Computed values

r²SCAN gives SrAgO2 [P4/mmm] ([001] axis strained by +1.6%, remaining dimensions unchanged) a theoretical bandgap energy of 0.00 eV.
HSE gives W3Pt [P2/m] a theoretical bandgap energy of 0.00 eV.
r²SCAN gives Sc6In4GaSn [I4/mmm] a theoretical bandgap energy of 0.00 eV.
TM predicts that MoSeTe [R3m] has a theoretical bandgap energy of 0.71 eV.
GW (G₀W₀@HSE06) predicts that Ag2SrGeCl6 [R3] has a theoretical bandgap energy of 5.33 eV.
rev-vdW-DF2 predicts that Ge2SeTe [R3m] (+1% biaxial strain in the (0001) plane) has a theoretical bandgap energy of 0.41 eV.
HSE predicts that Bi2As2STe5 [R3m] (using the Bi2Sb2STe5 cell parameters) has a theoretical bandgap energy of 0.61 eV.
HSE gives Ni3In2Se2 shandite (biaxial ε_∥ = -0.75%, (11-20) plane) a theoretical bandgap energy of 0.00 eV.
GGA-PBEsol gives Au2SbCuIn2 [P-4m2] a theoretical bandgap energy of 0.00 eV.
SCAN gives Zr2W3N5 [P-6m2] (using the Ti2W3N5 cell parameters) a theoretical bandgap energy of 0.00 eV.
HSE predicts that IrAsO4 [I41md] (remark: doubtful) has a theoretical bandgap energy of 0.42 eV.
MS-B86bl gives HfZrCS [P-6m2] a theoretical bandgap energy of 0.00 eV.
r²SCAN gives LaRh2Ge2 [I4/mmm] a theoretical bandgap energy of 0.00 eV.
HSE12s predicts that Ge3HfO8 [P2/m] has a theoretical bandgap energy of 3.86 eV.
r²SCAN+D3(BJ) gives Ba2SrRuO6 [I4/m] (biaxial ε_∥ = -0.5%, (001) plane) (remark: not the ground state) a theoretical bandgap energy of 0.00 eV.
HSE gives BeMgZn2S4 [P-42m] a theoretical bandgap energy of 4.13 eV.